Computed values

compound; functional; remark; energy penalty for substitutional occupancy by Ni relative to its most stable state there [eV]; energy of the Ni–vacancy pair on the Cu lattice sites above the Ni ground-state configuration there [eV]
Ni migration in bulk Cu; RPBE; the same calculation in r2SCAN missed its lab check; 0.00; 0.99